formula  symmetry  functional  remark  enthalpy of mixing ΔH<sub>mix</sub> from the C2/m end members SrBrI and SrClI [meV/atom]
BrClI<sub>2</sub>Sr<sub>2</sub>  Cm, monoclinic  PET-OMat-S (machine-learned potential)  doubtful: it includes the strain energy of another functional's geometry  6.900